GaCoCr2 in P-3m1, #164, compare: mixture by LDA against the same mixture relaxed again => LDA energy relative to the mixture of competing phases 102 meV atom⁻¹
Cu3CdAs4 in I-42m, compare: mixture by LDA against the same mixture relaxed again => LDA energy relative to the mixture of competing phases 290 meV atom⁻¹
ReLuN3 in Pnma, #62, compare: mixture by LDA against the same mixture relaxed again => LDA energy relative to the mixture of competing phases -96 meV atom⁻¹
NiTa2H3 in Cc, #9, compare: mixture by LDA against the same mixture relaxed again => LDA energy relative to the mixture of competing phases 4 meV atom⁻¹
Be11Fe6Ce2 in R-3m, #166, compare: mixture by LDA against the same mixture relaxed again => LDA energy relative to the mixture of competing phases 139 meV atom⁻¹
Ir2Zr2SbAs in P-4m2, #115, compare: mixture by LDA against the same mixture relaxed again => LDA energy relative to the mixture of competing phases 20 meV atom⁻¹